Simulation summary

Compound, Symmetry, Case, Theory, Remark, Result, measured
Al3B5N8, P3m1, -, PET-OMat-S (machine-learned potential), doubtful: it includes the strain energy of another functional's geometry, formation energy from the elements -0.58 eV per atom, -
GeBiSbSe4, I-4m2, at 4.5 GPa, DFT (LDA), -, calculated VBM–CBM gap 0.00 eV, -
SnGe9Si2, P3m1, (0001) in-plane biaxial strain of -2.4%, DFT-PBEsol, -, strain energy E_s 13.45 meV/atom; direction-averaged in-plane stress σ_ip (positive for tension) -3.691 GPa, -
Hf3WFe8, P3m1, -, PET-OMat-S (machine-learned potential), -, G_VRH 67.19 GPa; E_VRH 170.5 GPa; elastic stiffness constant C11 204.1 GPa; elastic stiffness constant C12 66.11 GPa; elastic stiffness constant C13 80.86 GPa; elastic stiffness constant C33 252.6 GPa, -
Sr2TiSnO6, Pmm2, -, DFT-PBEsol, -, formation energy from the elements -2.76 eV per atom, -
beta-CoAl, -, -, EAM (force field), -, G_VRH 30.34 GPa; E_VRH 84.52 GPa; elastic stiffness constant C11 140.6 GPa; elastic stiffness constant C12 126.8 GPa; elastic stiffness constant C44 71.43 GPa; polycrystalline Poisson's ratio ν (Hill average) 0.393, Young's modulus 294 GPa (B2)
RbMnF5, Pmc21, -, PBE+U, -, cell volume per atom 16.6 A^3/atom, -
Li4Cd2CS2, P4/mmm, -, PET-MAD-S 1.6 (machine-learned potential), -, cell volume per atom 15.6 A^3/atom, -
Ba3SrNb2O9, P-3m1, "(0001) biaxial strain, ε_∥ = +3%, ε_⊥ = 0", DFT (LDA), -, CBM effective mass 0.80 mₑ, -
rutile-type ZrO2, P42/mnm, -, SevenNet-0 (machine-learned potential), -, formation energy from the elements -3.33 eV per atom, "ZrO2 (monoclinic, P21/c): formation enthalpy -258.1 kcal/mol"
BaSnGe3O9, P-6c2, +3.6% biaxial strain in the (10-10) plane, HSE06@PBE, -, calculated lowest direct band-gap energy E_dir 4.559 eV, -
trigonal K2GeF6, -, +1.5% uniaxial strain parallel to [0001], DFT-PBEsol, -, "strain energy E_s 0.074 meV/atom; uniaxial stress (+ tensile, − compressive) 0.587 GPa", -